Within r2SCAN, Y4RhAg3 in #123 is found to have a bare plasma frequency ω_pl of 4.88 eV, a Fermi-surface rms average of v_F of 5.64 ×10⁵ m/s, an interconnect figure of merit ρλ of 12.5 ×10⁻¹⁶ Ω m², a lowest Drude plasma frequency of 4.81 eV, an ω_p,max of 4.91 eV and a product of resistivity and electron mean free path along the most favourable axis of 11.9 ×10⁻¹⁶ Ω m².

BaSr6Ca2 in C2/m was studied in r2SCAN, where its bare plasma frequency ω_pl equals 1.98 eV, its Fermi-surface rms average of v_F equals 3.22 ×10⁵ m/s, its interconnect figure of merit ρλ equals 45.2 ×10⁻¹⁶ Ω m², its lowest Drude plasma frequency equals 1.76 eV, its ω_p,max equals 2.33 eV and its product of resistivity and electron mean free path along the most favourable axis equals 33.6 ×10⁻¹⁶ Ω m².

ordered Ti2Ga0.5Al2.5 in #83 was studied in r2SCAN, where its interband ε_2 at 3 eV equals 13 and its interband ε_2 at 5 eV equals 12.

MnAlGe in #62 was studied in r2SCAN, where its mean combined spin moment of each Mn atom and the polarization it induces equals 2.69 Bohr magnetons.

Within r2SCAN, CaCu2Sn in P63/mmc is found to have a DOS(E_F) (with SOC) of 0.35 per eV per atom.

BaLaAuTe2Se in #63 was studied in r²SCAN+rVV10, where its hydrostatic pressure coefficient of the energy gap equals -49.4 meV/GPa, its calculated derivative of the band gap with respect to ln V equals 2.21 eV, its calculated logarithmic volume derivative of the minimum direct bandgap equals 0.56 eV and its inverse volume compressibility equals 44.7 GPa.

ordered W0.25Mo0.75 in #12 was studied in r2SCAN, where its d_NN(Mo–Mo) equals 2.73 Å and its closest W–Mo contact distance equals 2.73 Å.

Ba2CrNpO6 in #225 was studied in r²SCAN+U, where its spontaneous magnetization equals 0.081 T.